Calculated properties

monoclinic molybdenum trioxide (MoO3) in P21 was studied in r²SCAN, where its density equals 4.45 g/cm³ and its cohesive energy equals 5.61 eV/atom. As measured, MoO3 (orthorhombic, Pnma) has a density of 4.69 g/cm³ and a cohesive energy of 2136 kJ/mol (atomization energy at 0 K).

Within r²SCAN, Cu9Cd3GeSb3Se13 in R3 is found to have a bulk modulus of 51 GPa.